Calculated properties

Within r²SCAN+rVV10, 4H-SiC(000-1), with one H on each top C atom, after replacing 9.2 H per nm² by Br (0.98 nm² cell) (remark: a rebuilt layer, which a real surface needn't reach; from a provisional projection; on the hexagonally stacked one of this polytype's two terraces) is found to have a mean ICOHP of the intact back bonds to C before the modification (surface Si bonded to 1 Br of the added atoms) of -7.27 eV and a mean ICOHP of the intact back bonds to C after the modification (surface Si bonded to 1 Br of the added atoms) of -7.01 eV. Within r²SCAN+rVV10, diamond(111), with one H on each top C atom, after adsorbing 18.3 O per nm² (0.88 nm² surface cell) (remark: from a provisional projection) is found to have a mean ICOHP of the intact back bonds to C before the modification (surface C bonded to 1 O of the added atoms) of -10.78 eV and a mean ICOHP of the intact back bonds to C after the modification (surface C bonded to 1 O of the added atoms) of -10.66 eV.